Computed values

Ga_Al in rhombohedral aluminum fluoride was studied in DFT-r2SCAN (remark: this charge state isn't settled), where its distance from the Ga atom to its nearest neighbour, F (charge +1) equals 1.80 Å and its displacement of the Ga atom from the lattice site (charge +1) equals 0.28 Å.